First-principles data

r²SCAN+U shifted to the HSE06 gap predicts that Bi3CoO6 (Cmc21) has a refractive index for 589 nm light polarised parallel to the a-axis of 2.52, an index of refraction for b-polarized light (589 nm) of 2.46 and a refractive index nc at 589 nm of 2.66.
r²SCAN+rVV10 shifted to the HSE06 gap predicts that Rb3KTl2Br6 (C2/m) has an E_onset (direct absorption, α = 1/μm) of 4.60 eV, a calculated absorption onset relative to the band gap of 0.08 eV, an E_onset (direct absorption, α = 10/μm) of 5.05 eV, an optical absorption coefficient for vertical transitions at a wavelength of 589 nm of 0.00 per μm and a photovoltaic efficiency limit of a 0.5 μm film from direct optical transitions of 0.0 %.
r²SCAN+rVV10 gives C12H10Cl2N2 (P21/c) an electron band mass of 4.30 m0.
r²SCAN+U predicts that CaTi4O8 (P-1) has a bulk-to-shear modulus ratio of 1.73, a longitudinal speed of sound of 6.80 km s⁻¹, a shear-wave speed cs of 3.89 km s⁻¹, an average elastic wave velocity vm of 4.32 km s⁻¹, a ΘD of 543 K and a theoretical minimum κL of 1.4 W/(m K).
r²SCAN+rVV10 gives TlAuUS3 (Cmcm) an average net Bader charge per Tl atom of 0.65 e, an average net Bader charge per Au atom of 0.01 e, an average net Bader charge per U atom of 2.11 e and an average net Bader charge per S atom of -0.92 e.
DFT-r2SCAN predicts that ScPd3Ge2 (C2/m) has an average Bader volume of Sc of 12.1 Å³, an average Bader volume of Pd of 18.4 Å³ and an average Bader volume of Ge of 16.5 Å³.
DFT-r2SCAN predicts that Nb2Ga3Ge (C2/m) has an average Bader volume of Nb of 15.7 Å³, an average Bader volume of Ga of 17.5 Å³ and an average Bader volume of Ge of 18.2 Å³.
DFT-r2SCAN predicts that WFe4Rh (F-43m) has an interband contribution to ε2 at 0.5 eV of 115, an interband contribution to ε2 at 0.75 eV of 82, an interband contribution to ε2 at 1 eV of 52, an interband contribution to ε2 at 1.25 eV of 40, an interband contribution to ε2 at 1.5 eV of 36 and an interband contribution to ε2 at 2 eV of 37.
DFT-r2SCAN predicts that Ba2AmTiO6 (Fm-3m) has a VB1–VB2 splitting in the spin channel of the VBM of 0.31 eV.
DFT-r2SCAN gives Co2Ni5Pd2 (C2/m) a volume per atom of 11.7 Å^3/atom.
r²SCAN+rVV10 gives Ra3P4 (Fdd2) a first-neighbor distance r(P–P) of 2.25 angstrom and a nearest-neighbour Ra–P distance of 3.22 angstrom.
DFT-r2SCAN predicts that VFePd6 (P4/mmm) has a V 3d orbital occupancy per atom of 3.6, a normalized first moment of the occupied V 3d projected density of states about EF of -1.92 eV, a Fe 3d orbital occupancy per atom of 6.3, a normalized first moment of the occupied Fe 3d projected density of states about EF of -4.14 eV, a Pd 4d orbital occupancy per atom of 9.3 and a normalized first moment of the occupied Pd 4d projected density of states about EF of -3.00 eV.
DFT-r2SCAN gives barium carbodiimide (P3121) an energy above hull (E_hull) of 19 meV atom⁻¹, a cohesive energy of 5.73 eV per atom and a density ρ of 4.43 g/cm^3. In experiments on BaCN2 (orthorhombic, Pn21a or Pnma), the density is 3.11 g/cm³ (single crystal, X-ray density, X-ray diffraction).
r²SCAN + SOC predicts that K3BiTa2O9 (P-3m1) has a valence-band spin splitting of 0.00 meV, a valence-band linear Rashba/Dresselhaus spin-splitting coefficient of 0.00 eV Å, a spin splitting of the conduction band of 0.00 meV and a conduction band spin splitting parameter αc of 0.00 eV Å.
r²SCAN+rVV10 predicts that K3Ac2PuS6 (C2/m) has a μ_0M_s of 0.17 T.
DFT-r2SCAN predicts that TiPt6In (P4/mmm) has an In 5p orbital occupancy per atom of 2.1 and a normalized first moment of the occupied In 5p projected density of states about EF of -4.79 eV.